formula & symmetry & system & method & remark & result \\
\hline
rhombohedral CdZn$_{4}$Se$_{5}$ & R3m & - & r²SCAN+SOC & - & thermoelectric power of the undoped crystal parallel to the a axis at 600 K -717 μV/K; intrinsic S$_{cc}$(600 K) -1143 μV/K \\
tetragonal Y$_{4}$MgZn & P4/mmm & - & r²SCAN & - & electric field gradient asymmetry η at the magnesium nucleus 0.00; electric field gradient asymmetry η at the zinc nucleus 0.00 \\
khatyrkite (copper dialuminide) & - & dilute solid solution of scandium & r²SCAN & it replaces Al & vacancy–solute binding energy at the most strongly binding neighbor site 1.13 eV \\
tetragonal Ti$_{2}$Fe$_{2}$Ir$_{2}$InGa & P$\bar{4}$m2 & Mössbauer hyperfine parameters of 193Ir & r²SCAN & - & QS(Ir) -0.25 mm/s; electric field gradient V$_{zz}$ at Ir -1.56 ×10²¹ V/m²; electric field gradient asymmetry η at the iridium nucleus 0.54 \\
rhombohedral Cs$_{2}$KAu$_{3}$As$_{2}$ & R$\bar{3}$m & - & r²SCAN+rVV10 & - & electric field gradient V$_{zz}$ at Au -50.7 ×10²¹ V/m²; electric field gradient asymmetry η at the gold nucleus 0.17; absolute value of the nuclear quadrupole coupling constant of gold 670 MHz; frequency of the uppermost Au NQR line 337 MHz \\
monoclinic LaIrO$_{4}$ & P2$_{1}$/c & Mössbauer hyperfine parameters of 193Ir & r²SCAN & - & QS(Ir) 2.11 mm/s; electric field gradient V$_{zz}$ at Ir 13.3 ×10²¹ V/m²; electric field gradient asymmetry η at the iridium nucleus 0.39 \\
tetragonal Ba$_{2}$RhIr$_{3}$Sn$_{4}$ & P$\bar{4}$m2 & - & r²SCAN & - & electric field gradient V$_{zz}$ at Rh 1.45 ×10²¹ V/m² \\
Ca2NiAu & Amm2 & 197Au Mössbauer spectrum & r²SCAN & - & QS(Au) 1.95 mm/s; electric field gradient V$_{zz}$ at Au 17.0 ×10²¹ V/m²; electric field gradient asymmetry η at the gold nucleus 0.70 \\
tetragonal ZrMn$_{2}$Si$_{2}$ & I4/mmm & - & r²SCAN+SOC & - & Zr orbital moment for magnetization along the c axis -0.003 Bohr magnetons; Mn orbital moment for magnetization along the c axis 0.021 Bohr magnetons; m$_{L}$(Zr) with spins along the a direction -0.012 Bohr magnetons; m$_{L}$(Mn) with spins along the a direction 0.026 Bohr magnetons \\
tetragonal Ti$_{5}$Mn$_{4}$Au & P4/mmm & - & r²SCAN & - & electric field gradient V$_{zz}$ at Au -19.1 ×10²¹ V/m²; electric field gradient asymmetry η at the gold nucleus 0.00; absolute value of the nuclear quadrupole coupling constant of gold 252 MHz; frequency of the uppermost Au NQR line 126 MHz \\
monoclinic LiAlAs$_{2}$O$_{7}$ & C2 & - & r²SCAN & - & root-mean-square displacement of Li along one axis at 298 K 0.154 Å; root-mean-square displacement of Al along one axis at 298 K 0.066 Å; root-mean-square displacement of As along one axis at 298 K 0.061 Å; root-mean-square displacement of O along one axis at 298 K 0.088 Å \\
monoclinic MgPt$_{2}$Zn$_{6}$ & C2/m & - & r²SCAN & - & electric field gradient V$_{zz}$ at Pt -8.81 ×10²¹ V/m²; electric field gradient asymmetry η at the platinum nucleus 0.27 \\
Zr8Co3Au & C222 & - & r²SCAN & - & electric field gradient V$_{zz}$ at Au -8.02 ×10²¹ V/m²; electric field gradient asymmetry η at the gold nucleus 0.98; absolute value of the nuclear quadrupole coupling constant of gold 106 MHz; frequency of the uppermost Au NQR line 61.0 MHz \\
tetragonal La$_{4}$GeSb$_{2}$ & I$\bar{4}$2d & - & r²SCAN & - & Weiss temperature 133 K \\
orthorhombic BaF$_{3}$ & Pmmn & - & r²SCAN & - & RMS atomic displacement (Ba, a axis, 298 K) 0.097 Å; RMS atomic displacement (Ba, b axis, 298 K) 0.099 Å; u$_{rms}$ of Ba along c at 298 K 0.105 Å; RMS atomic displacement (F, a axis, 298 K) 0.131 Å; RMS atomic displacement (F, b axis, 298 K) 0.195 Å; u$_{rms}$ of F along c at 298 K 0.166 Å \\
Ba₈AuN₂ & C2/c & - & r²SCAN+rVV10 & - & free-carrier plasma frequency 0.70 eV; r.m.s. Fermi speed 1.51 ×10⁵ m/s; λ × ρ$_{0}$ 163 ×10⁻¹⁶ Ω m²; lowest free-carrier plasma energy 0.53 eV; ω$_{p}$,max 0.90 eV; ρλ along the most favorable axis 107 ×10⁻¹⁶ Ω m² \\
beta-barium hexafluorozirconate & - & F monovacancy (V$_\text{F}$), 16o site at (0.19, 0.13, 0.75) & HSE & - & E$_{CBM}$ - E(0/−) 0.29 eV \\
Ag2CdSiTe2Se2 & C2 & - & r²SCAN+rVV10 & - & RMS atomic displacement (Se, a axis, 298 K) 0.132 Å; RMS atomic displacement (Se, b axis, 298 K) 0.144 Å; u$_{rms}$ of Se along c at 298 K 0.143 Å \\
tetragonal Y$_{3}$Co$_{2}$Ag & P4/mmm & - & r²SCAN+SOC & - & magneto-crystalline anisotropy energy density K$_{MCA}$ -0.16 MJ/m³; MCA energy -0.063 meV per magnetic atom \\
Ba5Au2Zn & I4/mcm & - & r²SCAN & - & absolute value of the nuclear quadrupole coupling constant of zinc 5.22 MHz; frequency of the uppermost Zn NQR line 1.56 MHz \\
hexagonal ZrAuZn$_{4}$ & P6/mmm & - & r²SCAN & - & electric field gradient V$_{zz}$ at Au -21.2 ×10²¹ V/m²; electric field gradient asymmetry η at the gold nucleus 0.00 \\
Sc2HfPt2 & P4/mbm & - & r²SCAN & - & absolute value of the nuclear quadrupole coupling constant of hafnium 1888 MHz; frequency of the uppermost Hf NQR line 405 MHz; electric field gradient V$_{zz}$ at Pt -16.7 ×10²¹ V/m²; electric field gradient asymmetry η at the platinum nucleus 0.35 \\
Ibam SiSe$_{2}$(010) with an I4mm Pb$_{2}$ZrTiO$_{6}$(110) [perovskite (100)] overlayer & - & - & r²SCAN+rVV10 with HSE06 band edges & this method missed its lab check & CBO (Pb$_{2}$ZrTiO$_{6}$ relative to SiSe$_{2}$) 1.70 eV \\
C2/m SrBi$_{2}$O$_{4}$(100) with a Fd$\bar{3}$m Bi$_{2}$Sn$_{2}$O$_{7}$(110) overlayer & - & - & r²SCAN+rVV10 with HSE06 band edges & this method missed its lab check & CBO (Bi$_{2}$Sn$_{2}$O$_{7}$ relative to SrBi$_{2}$O$_{4}$) -0.75 eV \\